DFT results

At the RPBE level, Mo substituting for Si at the Σ11 (113)[1-10] symmetric tilt grain boundary in fluorite CoSi2 (one solute atom per 0.94 nm²) (remark: not checked against measurements) shows an energy change on moving the solute from a substitutional site in bulk CoSi2 to the most stable segregation site of -0.22 eV. According to RPBE, As substituting for Si at the coincidence interface of Si-terminated CoSi2(111) with N-terminated WC-type TaN(0001) (one solute atom per 0.86 nm², matched at 7:12 surface cells, rotated by 10.9°, TaN strained by -2.2% and -2.2%) (remark: not checked against measurements; an idealized interface, with no sites tried inside the TaN; a lower structure may exist; the clean interface may be only metastable) has an energy change on moving the solute from a substitutional site in bulk CoSi2 to the most stable segregation site of -0.33 eV.